Calculated properties

We ran r2SCAN+rVV10 on the reaction Si3H8(g) → Si3H7* + H* (dissociative adsorption) at the two atoms of one dimer (bare Si and bare Si) on clean Si(001)-2x1 (surface cell area 2.36 nm²) and found that its ZPE correction to the activation barrier, relative to the adsorbed state is 0.00 eV, its ΔE_ZPE of the TS with respect to the separated reactants is 0.00 eV, its zero-point energy correction to the adsorption energy before reaction is 0.00 eV and its zero-point vibrational contribution to the energy of reaction, with the separated reactants as the zero of energy and the product as the final state is 0.04 eV.